Q: What does r2SCAN give for ZnInCrS4 (Imma, #74)?
A: The principal EFG component Vzz at the Zn site is 0.25 ×10²¹ V/m², the η of the EFG at Zn is 0.95, the Zn quadrupolar coupling constant CQ (absolute value) is 0.724 MHz, the highest nuclear quadrupole resonance frequency of zinc is 0.193 MHz, the principal EFG component Vzz at the In site is 3.08 ×10²¹ V/m² and the η of the EFG at In is 0.02.

Task: estimate the r2SCAN result for VCrFe14 (Cmmm).
Answer: principal EFG component Vzz at the V site 2.77 ×10²¹ V/m², η of the EFG at V 0.45, V quadrupolar coupling constant CQ (absolute value) 3.49 MHz, highest nuclear quadrupole resonance frequency of vanadium 0.732 MHz, principal EFG component Vzz at the Cr site -1.33 ×10²¹ V/m² and η of the EFG at Cr 0.85

Task: estimate the r2SCAN result for TiAgZn6 (Amm2, #38).
Answer: principal EFG component Vzz at the Ti site 1.22 ×10²¹ V/m², η of the EFG at Ti 0.80, Ti quadrupolar coupling constant CQ (absolute value) 7.27 MHz, highest nuclear quadrupole resonance frequency of titanium 1.45 MHz, principal EFG component Vzz at the Ag site 3.48 ×10²¹ V/m² and η of the EFG at Ag 0.14

Q: What does r2SCAN+rVV10 give for Sr4Bi3 (I-43d, #220)?
A: The principal EFG component Vzz at the Sr site is -1.75 ×10²¹ V/m², the η of the EFG at Sr is 0.00, the Sr quadrupolar coupling constant CQ (absolute value) is 12.9 MHz, the highest nuclear quadrupole resonance frequency of strontium is 2.15 MHz, the principal EFG component Vzz at the Bi site is 11.2 ×10²¹ V/m² and the η of the EFG at Bi is 0.00.

Q: What does r2SCAN give for KSeO3F (P-3m1, #164)?
A: The principal EFG component Vzz at the F site is 21.3 ×10²¹ V/m² and the η of the EFG at F is 0.00.

Q: What does r2SCAN+U give for Fe3OF5 (Pmn2_1, #31)?
A: The principal EFG component Vzz at the O site is -4.67 ×10²¹ V/m², the η of the EFG at O is 0.18, the O quadrupolar coupling constant CQ (absolute value) is 2.89 MHz and the highest nuclear quadrupole resonance frequency of oxygen is 0.861 MHz.

Task: estimate the r2SCAN+rVV10 result for Tl3OAt (P6_3/mmc, #194).
Answer: principal EFG component Vzz at the Tl site -20.4 ×10²¹ V/m², η of the EFG at Tl 0.90, principal EFG component Vzz at the O site -0.84 ×10²¹ V/m², η of the EFG at O 0.00, O quadrupolar coupling constant CQ (absolute value) 0.523 MHz and highest nuclear quadrupole resonance frequency of oxygen 0.157 MHz

Q: What does r2SCAN give for LiBaInF6 (P-31c)?
A: The principal EFG component Vzz at the F site is 6.51 ×10²¹ V/m² and the η of the EFG at F is 0.20.

Task: estimate the r2SCAN+rVV10 result for C7H5KO5S (P-1).
Answer: principal EFG component Vzz at the K site 2.04 ×10²¹ V/m², η of the EFG at K 0.04, K quadrupolar coupling constant CQ (absolute value) 2.97 MHz, highest nuclear quadrupole resonance frequency of potassium 1.48 MHz, principal EFG component Vzz at the S site 1.79 ×10²¹ V/m² and η of the EFG at S 0.15

Task: estimate the r2SCAN+rVV10 result for K2YSbSe4 (P2/m, #10).
Answer: principal EFG component Vzz at the Y site 1.66 ×10²¹ V/m², η of the EFG at Y 0.27, principal EFG component Vzz at the Sb site 1.88 ×10²¹ V/m², η of the EFG at Sb 0.65, Sb quadrupolar coupling constant CQ (absolute value) 24.7 MHz and highest nuclear quadrupole resonance frequency of antimony 6.92 MHz

Task: estimate the r2SCAN result for CdAlRhO4 (P4_122, #91).
Answer: principal EFG component Vzz at the Rh site 1.84 ×10²¹ V/m² and η of the EFG at Rh 0.48

Q: What does r2SCAN give for BaCo4B4 (P4_2/n, #86)?
A: The principal EFG component Vzz at the Ba site is 26.2 ×10²¹ V/m², the η of the EFG at Ba is 0.00, the Ba quadrupolar coupling constant CQ (absolute value) is 150 MHz, the highest nuclear quadrupole resonance frequency of barium is 74.9 MHz, the principal EFG component Vzz at the Co site is -1.89 ×10²¹ V/m² and the η of the EFG at Co is 0.75.